Relaxed structures from a DFT study of a neutral Te atom on Si's site in Br-covered Si(001)-2×1

They can include metastable forms and reference structures, such as a clean host or a free molecule. Learned potentials proposed many of the starting structures, and made any amorphous part.

A slab (Br16H32Si223Te), relaxed in r2SCAN+rVV10 with the first 64 atoms held:
272
Lattice="15.3748 0 0 0 15.3748 0 0 0 32.5" pbc="T T F"
H 1.133 1.922 6
H 2.711 1.922 6
H 4.977 1.922 6
H 6.554 1.922 6
H 8.82 1.922 6
H 10.398 1.922 6
H 12.664 1.922 6
H 14.242 1.922 6
H 1.133 5.766 6
H 2.711 5.766 6
H 4.977 5.766 6
H 6.554 5.766 6
H 8.82 5.766 6
H 10.398 5.766 6
H 12.664 5.766 6
H 14.242 5.766 6
H 1.133 9.609 6
H 2.711 9.609 6
H 4.977 9.609 6
H 6.554 9.609 6
H 8.82 9.609 6
H 10.398 9.609 6
H 12.664 9.609 6
H 14.242 9.609 6
H 1.133 13.453 6
H 2.711 13.453 6
H 4.977 13.453 6
H 6.554 13.453 6
H 8.82 13.453 6
H 10.398 13.453 6
H 12.664 13.453 6
H 14.242 13.453 6
Si 0 1.922 6.968
Si 3.844 1.922 6.968
Si 7.687 1.922 6.968
Si 11.531 1.922 6.968
Si 0 5.766 6.968
Si 3.844 5.766 6.968
Si 7.687 5.766 6.968
Si 11.531 5.766 6.968
Si 0 9.609 6.968
Si 3.844 9.609 6.968
Si 7.687 9.609 6.968
Si 11.531 9.609 6.968
Si 0 13.453 6.968
Si 3.844 13.453 6.968
Si 7.687 13.453 6.968
Si 11.531 13.453 6.968
Si 0 0 8.327
Si 3.844 0 8.327
Si 7.687 0 8.327
Si 11.531 0 8.327
Si 0 3.844 8.327
Si 3.844 3.844 8.327
Si 7.687 3.844 8.327
Si 11.531 3.844 8.327
Si 0 7.687 8.327
Si 3.844 7.687 8.327
Si 7.687 7.687 8.327
Si 11.531 7.687 8.327
Si 0 11.531 8.327
Si 3.844 11.531 8.327
Si 7.687 11.531 8.327
Si 11.531 11.531 8.327
Si 1.922 0 9.676
Si 5.765 0 9.687
Si 9.609 0 9.68
Si 13.453 0 9.687
Si 1.922 3.844 9.681
Si 5.765 3.844 9.687
Si 9.609 3.843 9.681
Si 13.453 3.843 9.688
Si 1.922 7.688 9.681
Si 5.765 7.687 9.688
Si 9.609 7.687 9.682
Si 13.453 7.687 9.688
Si 1.922 11.531 9.681
Si 5.765 11.532 9.688
Si 9.609 11.532 9.682
Si 13.453 11.531 9.688
Si 1.922 1.92 11.032
Si 5.765 1.922 11.049
Si 9.609 1.921 11.037
Si 13.454 1.921 11.049
Si 1.922 5.766 11.037
Si 5.765 5.766 11.05
Si 9.609 5.765 11.038
Si 13.454 5.765 11.05
Si 1.922 9.609 11.037
Si 5.765 9.61 11.05
Si 9.609 9.61 11.038
Si 13.453 9.609 11.05
Si 1.921 13.455 11.032
Si 5.765 13.454 11.049
Si 9.609 13.454 11.037
Si 13.453 13.453 11.049
Si 0.011 1.919 12.398
Si 3.834 1.92 12.399
Si 7.694 1.92 12.402
Si 11.525 1.92 12.401
Si 0.007 5.765 12.403
Si 3.836 5.766 12.403
Si 7.694 5.765 12.403
Si 11.524 5.765 12.402
Si 0.008 9.609 12.403
Si 3.836 9.61 12.403
Si 7.694 9.61 12.403
Si 11.524 9.611 12.403
Si 0.01 13.455 12.399
Si 3.834 13.456 12.399
Si 7.694 13.455 12.402
Si 11.524 13.455 12.402
Si 0.012 0 13.76
Si 3.831 0 13.76
Si 7.698 0 13.762
Si 11.52 0 13.762
Si 0.017 3.839 13.755
Si 3.828 3.84 13.756
Si 7.697 3.841 13.759
Si 11.523 3.842 13.759
Si 0.011 7.687 13.763
Si 3.832 7.688 13.763
Si 7.696 7.687 13.76
Si 11.522 7.688 13.76
Si 0.015 11.535 13.757
Si 3.828 11.535 13.757
Si 7.696 11.533 13.759
Si 11.521 11.534 13.76
Si 1.922 0 15.144
Si 5.764 0 15.097
Si 9.609 0 15.142
Si 13.455 0 15.097
Si 1.922 3.842 15.145
Si 5.759 3.834 15.088
Si 9.61 3.838 15.139
Si 13.46 3.834 15.088
Si 1.922 7.688 15.148
Si 5.766 7.688 15.101
Si 9.609 7.688 15.14
Si 13.452 7.688 15.101
Si 1.921 11.534 15.146
Si 5.759 11.542 15.09
Si 9.608 11.536 15.141
Si 13.459 11.542 15.089
Si 5.762 1.92 16.449
Si 13.456 1.919 16.449
Si 5.754 5.757 16.439
Si 13.466 5.756 16.439
Si 5.752 9.619 16.44
Si 13.465 9.618 16.44
Si 1.922 1.92 16.516
Si 9.609 1.922 16.514
Si 1.923 5.764 16.516
Si 9.61 5.762 16.505
Si 1.921 9.611 16.517
Si 9.608 9.612 16.507
Si 1.921 13.455 16.516
Si 5.762 13.458 16.45
Si 9.609 13.453 16.515
Si 13.456 13.457 16.45
Si 3.876 1.919 17.845
Si 7.652 1.914 17.838
Si 11.567 1.915 17.838
Si 15.342 1.919 17.845
Si 7.649 5.729 17.817
Si 11.572 5.729 17.815
Si 3.877 5.763 17.848
Si 15.343 5.761 17.847
Si 3.875 9.615 17.847
Si 7.646 9.646 17.817
Si 11.57 9.647 17.817
Si 15.341 9.613 17.848
Si 3.876 13.457 17.846
Si 7.651 13.461 17.839
Si 11.566 13.461 17.84
Si 15.342 13.456 17.845
Si 7.421 7.686 19.062
Si 11.798 7.686 19.06
Si 3.893 0 19.21
Si 7.641 0.001 19.206
Si 11.577 0.001 19.206
Si 15.325 0 19.21
Si 3.889 3.841 19.206
Si 7.632 3.83 19.2
Si 11.587 3.832 19.2
Si 15.331 3.839 19.205
Si 3.883 7.69 19.202
Si 15.335 7.686 19.202
Si 3.888 11.536 19.207
Si 7.632 11.543 19.201
Si 11.585 11.545 19.201
Si 15.328 11.535 19.207
Si 9.61 3.785 20.438
Si 9.608 11.599 20.44
Si 1.922 0 20.471
Si 9.609 0.006 20.467
Si 1.922 3.841 20.472
Si 1.921 7.688 20.475
Te 9.609 7.702 20.522
Si 1.921 11.535 20.472
Si 5.77 0 20.663
Si 13.448 0 20.663
Si 5.762 3.837 20.659
Si 13.456 3.837 20.659
Si 5.726 7.69 20.692
Si 13.491 7.688 20.692
Si 5.763 11.539 20.661
Si 13.454 11.539 20.661
Si 1.922 1.921 21.801
Si 9.611 1.912 21.802
Si 1.922 5.763 21.797
Si 1.921 9.613 21.797
Si 1.921 13.455 21.802
Si 9.607 13.473 21.8
Si 9.608 5.472 21.986
Si 9.609 9.932 22.009
Si 5.771 1.92 22.059
Si 13.447 1.92 22.059
Si 5.759 5.754 22.061
Si 13.458 5.753 22.063
Si 5.76 9.623 22.066
Si 13.458 9.623 22.064
Si 5.772 13.456 22.062
Si 13.445 13.456 22.061
Si 0.096 1.921 23.291
Si 3.748 1.921 23.291
Si 7.793 1.932 23.296
Si 11.427 1.93 23.296
Si 0.104 5.763 23.294
Si 3.739 5.763 23.295
Si 0.104 9.613 23.295
Si 3.738 9.613 23.294
Si 7.794 13.442 23.297
Si 11.422 13.441 23.297
Si 0.095 13.455 23.291
Si 3.747 13.454 23.291
Si 7.745 5.741 23.354
Si 11.472 5.738 23.356
Si 7.741 9.642 23.365
Si 11.476 9.638 23.362
Si 0.715 0.001 24.503
Si 3.128 0 24.503
Si 8.403 0.001 24.495
Si 10.815 -0.001 24.495
Si 0.716 3.84 24.505
Si 3.127 3.839 24.505
Si 8.404 3.832 24.55
Si 10.81 3.83 24.548
Si 0.715 7.688 24.504
Si 3.128 7.688 24.504
Si 8.4 7.689 24.507
Si 10.817 7.687 24.507
Si 0.716 11.537 24.505
Si 3.126 11.536 24.505
Si 8.408 11.545 24.558
Si 10.812 11.543 24.558
Br 7.672 0.01 26.591
Br 11.547 0.005 26.591
Br 15.355 0.001 26.599
Br 3.862 3.844 26.6
Br 7.656 3.803 26.649
Br 11.556 3.795 26.648
Br 15.352 3.846 26.598
Br 3.871 7.686 26.596
Br 7.691 7.69 26.611
Br 11.527 7.685 26.61
Br 15.348 7.688 26.597
Br 3.865 11.528 26.598
Br 15.355 11.53 26.6
Br 3.863 15.373 26.598
Br 7.658 11.602 26.658
Br 11.565 11.591 26.658

A slab (Br16H32Si223Te), relaxed in r2SCAN+rVV10 with the first 64 atoms held:
272
Lattice="15.3748 0 0 0 15.3748 0 0 0 32.5" pbc="T T F"
H 1.133 1.922 6
H 2.711 1.922 6
H 4.977 1.922 6
H 6.554 1.922 6
H 8.82 1.922 6
H 10.398 1.922 6
H 12.664 1.922 6
H 14.242 1.922 6
H 1.133 5.766 6
H 2.711 5.766 6
H 4.977 5.766 6
H 6.554 5.766 6
H 8.82 5.766 6
H 10.398 5.766 6
H 12.664 5.766 6
H 14.242 5.766 6
H 1.133 9.609 6
H 2.711 9.609 6
H 4.977 9.609 6
H 6.554 9.609 6
H 8.82 9.609 6
H 10.398 9.609 6
H 12.664 9.609 6
H 14.242 9.609 6
H 1.133 13.453 6
H 2.711 13.453 6
H 4.977 13.453 6
H 6.554 13.453 6
H 8.82 13.453 6
H 10.398 13.453 6
H 12.664 13.453 6
H 14.242 13.453 6
Si 0 1.922 6.968
Si 3.844 1.922 6.968
Si 7.687 1.922 6.968
Si 11.531 1.922 6.968
Si 0 5.766 6.968
Si 3.844 5.766 6.968
Si 7.687 5.766 6.968
Si 11.531 5.766 6.968
Si 0 9.609 6.968
Si 3.844 9.609 6.968
Si 7.687 9.609 6.968
Si 11.531 9.609 6.968
Si 0 13.453 6.968
Si 3.844 13.453 6.968
Si 7.687 13.453 6.968
Si 11.531 13.453 6.968
Si 0 0 8.327
Si 3.844 0 8.327
Si 7.687 0 8.327
Si 11.531 0 8.327
Si 0 3.844 8.327
Si 3.844 3.844 8.327
Si 7.687 3.844 8.327
Si 11.531 3.844 8.327
Si 0 7.687 8.327
Si 3.844 7.687 8.327
Si 7.687 7.687 8.327
Si 11.531 7.687 8.327
Si 0 11.531 8.327
Si 3.844 11.531 8.327
Si 7.687 11.531 8.327
Si 11.531 11.531 8.327
Si 5.765 -0.001 9.688
Si 1.921 3.844 9.683
Si 5.766 3.843 9.688
Si 9.609 3.843 9.682
Si 13.454 3.844 9.688
Si 1.921 7.688 9.683
Si 5.766 7.689 9.688
Si 9.609 7.689 9.682
Si 13.454 7.688 9.688
Si 1.92 11.534 9.681
Si 5.765 11.533 9.688
Si 9.608 11.533 9.682
Si 13.456 11.536 9.684
Si 1.92 15.373 9.681
Si 9.609 15.373 9.682
Si 13.456 15.37 9.683
Si 1.917 1.919 11.035
Si 5.764 1.92 11.047
Si 9.612 1.919 11.036
Si 13.462 1.914 11.038
Si 1.919 5.766 11.041
Si 5.764 5.766 11.048
Si 9.61 5.766 11.037
Si 13.452 5.766 11.05
Si 1.917 9.614 11.035
Si 5.763 9.612 11.048
Si 9.61 9.613 11.036
Si 13.46 9.617 11.039
Si 1.918 13.453 11.04
Si 9.606 13.453 11.041
Si 5.763 13.454 11.051
Si 13.451 13.453 11.051
Si 0.006 1.922 12.405
Si 3.831 1.914 12.395
Si 7.693 1.917 12.398
Si 11.539 1.907 12.383
Si 0.004 5.767 12.409
Si 3.837 5.768 12.405
Si 7.693 5.766 12.401
Si 11.523 5.766 12.405
Si 0.005 9.613 12.406
Si 3.83 9.62 12.397
Si 7.691 9.615 12.401
Si 11.535 9.625 12.386
Si 0.004 13.454 12.406
Si 3.833 13.454 12.405
Si 7.69 13.454 12.405
Si 11.522 13.454 12.405
Si 11.539 3.827 13.739
Si 11.537 7.705 13.742
Si 0.005 0.002 13.767
Si 3.826 0 13.766
Si 7.692 0.002 13.767
Si 11.52 -0.001 13.762
Si 0.008 3.843 13.769
Si 3.819 3.838 13.754
Si 7.695 3.838 13.754
Si 0.007 7.692 13.77
Si 3.817 7.697 13.755
Si 7.694 7.693 13.758
Si 0.005 11.533 13.768
Si 3.825 11.536 13.767
Si 7.691 11.531 13.768
Si 11.518 11.533 13.765
Si 13.448 0.002 15.107
Si 5.756 3.808 15.078
Si 9.628 3.795 15.095
Si 13.45 3.843 15.108
Si 5.754 7.726 15.079
Si 9.626 7.733 15.1
Si 13.448 7.693 15.109
Si 5.757 11.538 15.106
Si 9.604 11.536 15.146
Si 13.447 11.534 15.108
Si 5.758 15.372 15.105
Si 9.607 15.37 15.143
Si 1.916 0.002 15.15
Si 1.92 3.846 15.154
Si 1.918 7.694 15.154
Si 1.915 11.536 15.152
Si 5.533 5.766 16.313
Si 9.902 5.759 16.285
Si 1.91 1.924 16.521
Si 5.749 1.914 16.461
Si 9.604 1.915 16.513
Si 13.448 1.922 16.459
Si 1.907 5.771 16.522
Si 13.466 5.768 16.455
Si 1.909 9.616 16.523
Si 5.75 9.62 16.462
Si 9.6 9.617 16.516
Si 13.447 9.614 16.46
Si 1.913 13.456 16.521
Si 5.756 13.456 16.465
Si 9.603 13.454 16.517
Si 13.445 13.456 16.46
Si 7.646 1.881 17.833
Si 11.554 1.922 17.847
Si 11.553 9.616 17.849
Si 7.643 9.663 17.839
Si 11.553 13.457 17.848
Si 3.859 1.922 17.856
Si 15.333 1.924 17.856
Si 3.826 5.773 17.885
Te 7.674 5.781 17.855
Si 11.608 5.769 17.863
Si 15.34 5.771 17.86
Si 3.859 9.619 17.857
Si 15.332 9.615 17.857
Si 3.864 13.458 17.854
Si 7.649 13.459 17.851
Si 15.334 13.457 17.854
Si 3.873 0.003 19.218
Si 11.565 0.003 19.21
Si 15.317 0.004 19.217
Si 3.865 3.841 19.222
Si 11.568 3.844 19.211
Si 15.316 3.846 19.216
Si 3.864 7.703 19.226
Si 11.566 7.696 19.211
Si 15.313 7.694 19.218
Si 3.872 11.54 19.219
Si 11.564 11.537 19.211
Si 15.317 11.536 19.217
Si 7.627 11.551 19.224
Si 7.63 15.368 19.222
Si 7.615 3.609 19.387
Si 7.61 7.956 19.413
Si 1.907 0.005 20.487
Si 9.601 0.006 20.48
Si 1.901 3.847 20.49
Si 9.629 3.839 20.514
Si 1.899 7.699 20.493
Si 9.629 7.708 20.519
Si 1.907 11.538 20.486
Si 9.6 11.537 20.481
Si 5.747 0.008 20.67
Si 13.438 0.005 20.664
Si 5.705 3.836 20.712
Si 13.439 3.847 20.667
Si 5.699 7.717 20.722
Si 13.436 7.695 20.667
Si 5.745 11.538 20.671
Si 13.436 11.537 20.663
Si 1.908 1.924 21.82
Si 9.605 1.913 21.83
Si 1.903 5.773 21.815
Si 9.59 5.772 21.821
Si 1.906 9.622 21.823
Si 9.611 9.633 21.835
Si 1.902 13.459 21.818
Si 9.595 13.459 21.812
Si 5.734 1.912 22.09
Si 13.438 1.924 22.062
Si 5.739 5.774 22.083
Si 13.434 5.771 22.058
Si 5.729 9.637 22.097
Si 13.437 9.618 22.063
Si 5.739 13.46 22.067
Si 13.429 13.458 22.058
Si 0.078 1.928 23.304
Si 3.717 1.918 23.33
Si 7.768 1.929 23.306
Si 11.43 1.92 23.319
Si 0.074 5.774 23.304
Si 3.719 5.774 23.318
Si 7.765 5.774 23.311
Si 11.42 5.771 23.308
Si 0.076 9.62 23.305
Si 3.713 9.633 23.337
Si 7.769 9.62 23.305
Si 11.434 9.628 23.327
Si 0.068 13.462 23.299
Si 3.72 13.459 23.317
Si 7.765 13.46 23.297
Si 11.416 13.459 23.309
Si 0.68 0.004 24.517
Si 3.09 -0.001 24.533
Si 8.384 0.005 24.513
Si 10.798 0.003 24.526
Si 3.101 3.849 24.527
Si 8.386 3.849 24.517
Si 10.8 3.847 24.517
Si 0.691 3.852 24.515
Si 0.688 7.697 24.516
Si 3.099 7.699 24.527
Si 8.388 7.699 24.516
Si 10.802 7.697 24.518
Si 0.673 11.546 24.52
Si 3.081 11.55 24.54
Si 8.383 11.542 24.514
Si 10.798 11.544 24.533
Br 3.817 0 26.631
Br 7.633 0.006 26.603
Br 11.51 0.001 26.629
Br 15.306 0.01 26.608
Br 11.524 3.849 26.616
Br 3.833 3.851 26.624
Br 7.646 3.854 26.611
Br 15.326 3.851 26.61
Br 3.83 7.69 26.625
Br 7.649 7.696 26.61
Br 11.524 7.689 26.618
Br 15.324 7.697 26.61
Br 3.8 11.543 26.641
Br 7.621 11.544 26.6
Br 15.283 11.543 26.606
Br 11.496 11.552 26.641

A slab (Br16H32Si223Te), relaxed in r2SCAN+rVV10 with the first 64 atoms held:
272
Lattice="15.3748 0 0 0 15.3748 0 0 0 32.5" pbc="T T F"
H 1.133 1.922 6
H 2.711 1.922 6
H 4.977 1.922 6
H 6.554 1.922 6
H 8.82 1.922 6
H 10.398 1.922 6
H 12.664 1.922 6
H 14.242 1.922 6
H 1.133 5.766 6
H 2.711 5.766 6
H 4.977 5.766 6
H 6.554 5.766 6
H 8.82 5.766 6
H 10.398 5.766 6
H 12.664 5.766 6
H 14.242 5.766 6
H 1.133 9.609 6
H 2.711 9.609 6
H 4.977 9.609 6
H 6.554 9.609 6
H 8.82 9.609 6
H 10.398 9.609 6
H 12.664 9.609 6
H 14.242 9.609 6
H 1.133 13.453 6
H 2.711 13.453 6
H 4.977 13.453 6
H 6.554 13.453 6
H 8.82 13.453 6
H 10.398 13.453 6
H 12.664 13.453 6
H 14.242 13.453 6
Si 0 1.922 6.968
Si 3.844 1.922 6.968
Si 7.687 1.922 6.968
Si 11.531 1.922 6.968
Si 0 5.766 6.968
Si 3.844 5.766 6.968
Si 7.687 5.766 6.968
Si 11.531 5.766 6.968
Si 0 9.609 6.968
Si 3.844 9.609 6.968
Si 7.687 9.609 6.968
Si 11.531 9.609 6.968
Si 0 13.453 6.968
Si 3.844 13.453 6.968
Si 7.687 13.453 6.968
Si 11.531 13.453 6.968
Si 0 0 8.327
Si 3.844 0 8.327
Si 7.687 0 8.327
Si 11.531 0 8.327
Si 0 3.844 8.327
Si 3.844 3.844 8.327
Si 7.687 3.844 8.327
Si 11.531 3.844 8.327
Si 0 7.687 8.327
Si 3.844 7.687 8.327
Si 7.687 7.687 8.327
Si 11.531 7.687 8.327
Si 0 11.531 8.327
Si 3.844 11.531 8.327
Si 7.687 11.531 8.327
Si 11.531 11.531 8.327
Si 1.923 0 9.683
Si 5.765 0.001 9.691
Si 9.611 -0.001 9.685
Si 13.453 -0.001 9.69
Si 1.922 3.842 9.683
Si 5.761 3.83 9.681
Si 9.613 3.828 9.676
Si 13.454 3.841 9.69
Si 1.923 7.688 9.687
Si 5.764 7.689 9.684
Si 9.61 7.686 9.682
Si 13.453 7.686 9.693
Si 1.922 11.534 9.683
Si 5.761 11.548 9.678
Si 9.613 11.544 9.678
Si 13.453 11.53 9.691
Si 1.924 1.921 11.043
Si 1.916 5.764 11.042
Si 5.726 5.756 11.025
Si 9.648 5.754 11.016
Si 1.914 9.613 11.041
Si 5.721 9.624 11.019
Si 9.644 9.619 11.019
Si 1.923 13.454 11.044
Si 9.615 13.455 11.05
Si 5.768 1.92 11.06
Si 9.616 1.918 11.05
Si 13.457 1.92 11.055
Si 13.459 5.763 11.054
Si 13.457 9.608 11.056
Si 5.767 13.456 11.06
Si 13.457 13.453 11.055
Si 7.689 5.531 12.248
Si 7.678 9.849 12.242
Si 0.01 1.921 12.411
Si 3.839 1.918 12.411
Si 7.699 1.908 12.412
Si 11.533 1.918 12.414
Si 0.01 5.764 12.415
Si 3.826 5.757 12.412
Si 11.535 5.76 12.414
Si 0.006 9.609 12.414
Si 3.826 9.618 12.41
Si 11.535 9.611 12.417
Si 0.01 13.452 12.411
Si 3.837 13.457 12.412
Si 7.698 13.467 12.412
Si 11.531 13.454 12.414
Si 0.015 -0.001 13.774
Si 3.838 0 13.777
Si 7.705 0 13.786
Si 0.015 3.841 13.773
Si 3.833 3.837 13.775
Si 7.705 3.798 13.799
Si 11.531 3.838 13.778
Si 0.021 7.686 13.772
Si 3.794 7.689 13.752
Te 7.731 7.69 13.793
Si 11.582 7.684 13.764
Si 0.015 11.532 13.772
Si 3.834 11.537 13.775
Si 11.531 11.534 13.778
Si 7.702 11.577 13.798
Si 11.529 15.373 13.778
Si 5.769 0.001 15.119
Si 13.461 -0.002 15.118
Si 5.765 3.833 15.119
Si 13.464 3.839 15.119
Si 13.48 7.686 15.125
Si 5.765 11.539 15.121
Si 13.463 11.531 15.119
Si 1.927 -0.001 15.158
Si 1.924 3.841 15.159
Si 9.623 3.834 15.168
Si 1.919 7.686 15.165
Si 1.923 11.534 15.159
Si 9.622 11.537 15.165
Si 9.621 15.371 15.163
Si 5.536 7.691 15.283
Si 9.93 7.678 15.397
Si 1.929 1.919 16.53
Si 5.773 1.917 16.476
Si 9.624 1.914 16.538
Si 13.463 1.919 16.471
Si 5.767 5.726 16.506
Si 1.932 5.76 16.529
Si 13.463 5.76 16.472
Si 1.931 9.613 16.529
Si 13.462 9.611 16.471
Si 5.764 9.651 16.509
Si 1.929 13.454 16.529
Si 5.771 13.457 16.477
Si 9.621 13.455 16.536
Si 13.462 13.452 16.472
Si 9.642 5.711 16.586
Si 9.64 9.653 16.582
Si 3.881 1.919 17.865
Si 7.667 1.92 17.862
Si 11.578 1.917 17.868
Si 15.353 1.919 17.863
Si 11.596 5.746 17.891
Si 3.872 5.755 17.88
Si 7.67 5.757 17.875
Si 15.355 5.759 17.862
Si 3.869 9.62 17.882
Si 7.667 9.613 17.874
Si 11.593 9.625 17.889
Si 15.353 9.612 17.862
Si 7.665 13.45 17.862
Si 3.879 13.455 17.865
Si 11.576 13.453 17.867
Si 15.353 13.451 17.863
Si 3.898 -0.001 19.227
Si 3.895 3.831 19.24
Si 7.657 3.835 19.232
Si 11.608 3.825 19.248
Si 15.342 3.838 19.227
Si 3.901 7.687 19.226
Si 7.655 7.685 19.228
Si 11.59 7.686 19.226
Si 15.34 7.685 19.22
Si 3.892 11.543 19.24
Si 7.653 11.535 19.23
Si 11.602 11.545 19.248
Si 15.341 11.532 19.227
Si 7.653 15.372 19.224
Si 11.59 15.373 19.227
Si 15.34 15.373 19.225
Si 1.931 -0.001 20.493
Si 1.928 3.836 20.501
Si 9.627 3.837 20.495
Si 1.932 7.686 20.49
Si 9.625 7.685 20.492
Si 1.926 11.537 20.502
Si 9.623 11.534 20.495
Si 9.621 15.373 20.49
Si 5.777 -0.001 20.675
Si 5.779 3.838 20.681
Si 13.478 3.83 20.693
Si 5.778 7.686 20.677
Si 13.466 7.685 20.677
Si 5.777 11.533 20.68
Si 13.476 11.538 20.692
Si 13.467 15.372 20.68
Si 1.93 1.915 21.828
Si 9.623 1.916 21.821
Si 1.932 5.764 21.819
Si 9.623 5.762 21.817
Si 1.933 9.608 21.819
Si 9.621 9.609 21.817
Si 1.929 13.457 21.828
Si 9.621 13.454 21.821
Si 5.779 1.917 22.072
Si 13.474 1.912 22.083
Si 5.779 5.762 22.069
Si 13.468 5.763 22.071
Si 5.779 9.608 22.068
Si 13.469 9.607 22.071
Si 5.779 13.454 22.071
Si 13.474 13.457 22.082
Si 0.112 1.913 23.327
Si 3.761 1.918 23.311
Si 7.798 1.917 23.312
Si 11.449 1.916 23.31
Si 0.11 5.765 23.313
Si 3.76 5.763 23.307
Si 7.798 5.763 23.307
Si 11.448 5.762 23.307
Si 0.111 9.607 23.313
Si 3.76 9.607 23.307
Si 7.797 9.608 23.308
Si 11.447 9.607 23.306
Si 0.112 13.459 23.328
Si 3.761 13.453 23.31
Si 7.797 13.455 23.313
Si 11.448 13.452 23.309
Si 0.729 3.843 24.524
Si 3.142 3.841 24.519
Si 8.417 3.841 24.518
Si 10.83 3.84 24.518
Si 0.731 7.686 24.523
Si 3.144 7.685 24.518
Si 8.417 7.686 24.517
Si 10.83 7.685 24.516
Si 0.731 11.529 24.524
Si 3.144 11.529 24.519
Si 8.416 11.53 24.519
Si 10.829 11.529 24.517
Si 0.739 15.373 24.544
Si 3.15 15.372 24.528
Si 8.419 15.373 24.527
Si 10.832 15.371 24.523
Br 3.902 -0.001 26.618
Br 7.698 0 26.627
Br 0 3.847 26.622
Br 3.878 3.844 26.614
Br 7.684 3.844 26.615
Br 11.563 3.841 26.614
Br 0.002 7.687 26.621
Br 3.882 7.685 26.613
Br 7.686 7.686 26.614
Br 11.567 7.685 26.611
Br 0.002 11.526 26.621
Br 3.88 11.528 26.614
Br 7.685 11.53 26.616
Br 11.564 11.527 26.613
Br 0.019 15.373 26.645
Br 11.578 15.37 26.614
